First-principles data

formula	space group	case	theory	remark	result
monoclinic GeSiS$_{3}$	P2$_{1}$/c	T/K = 600	r2SCAN+rVV10	-	phonon thermal conductivity in the a direction inside one 100 nm grain 0.51 W/(m·K); lattice thermal conductivity κ$_{L}$ of an individual 100 nm crystallite along the b axis 0.56 W/(m·K); κ$_{L}$ along c in a single 100 nm grain 1.5 W/(m·K)
trigonal FeCl$_{3}$	P312	T/K = 600	r2SCAN+U+rVV10	-	third-order anharmonic force in classically sampled thermal configurations as a percent of the harmonic force 26; 4ph percentage of the scattering rate of heat-carrying modes 15; percentage of κ$_{lat}$ carried by phonon coherences 18
rhombohedral ScWN$_{3}$	R3c	n-type carriers	HSE06+SOC	-	maximum power factor per unit relaxation time (PF/τ) at room temperature 11 ×10¹⁰ W/(m K² s); maximum power factor per unit relaxation time (PF/τ) at 600 K 35 ×10¹⁰ W/(m K² s); maximum power factor per unit relaxation time (PF/τ) at 900 K 65 ×10¹⁰ W/(m K² s)
tetragonal PdB$_{2}$O$_{4}$	I$\bar{4}$2d	-	DFT-r2SCAN	-	max. EO coefficient r$_{ij}$ 0.09 pm/V; maximum electro-optic figure of merit n³r 0.79 pm/V; maximum electro-optic figure of merit n³r/ε (ε along the field) 0.12 pm/V
YScPt2Ga2	P-3m1	-	DFT-r2SCAN	-	ρ(300 K) 30.0 μΩ cm
SrMn2As2	I4/mmm	-	r2SCAN and HSE06	-	static k value 21.6
orthorhombic CsIO$_{3}$	Pmn2$_{1}$	-	DFT-r2SCAN	signs depend on the cell's orientation	Pockels coefficient r$_{33}$ -3.59 pm/V; Pockels coefficient r$_{51}$ -2.78 pm/V; Pockels coefficient r$_{13}$ -2.60 pm/V; Pockels coefficient r$_{42}$ -0.35 pm/V; Pockels coefficient r$_{23}$ -0.11 pm/V
tetragonal CuAuIn$_{2}$Te$_{4}$	I$\bar{4}$2m	T/K = 300	r2SCAN+rVV10	-	third-order anharmonic force in classically sampled thermal configurations as a percent of the harmonic force 23; 4ph percentage of the scattering rate of heat-carrying modes 36; percentage of κ$_{lat}$ carried by phonon coherences 12